Simulation summary

At the HISS level, a (110)-oriented Cu₅Rh surface (space group P4/mmm) (11.0 Å thick) shows a work function of 4.62 eV. At the DFT-PBEsol level, neutral Zr on the Ti site in Ti₂ZrO₆ (space group C2) (36 atoms per supercell) shows a mean outward shift of the defect site's first shell of neighbours of 0.137 Å and a largest shift of a host atom of 0.310 Å.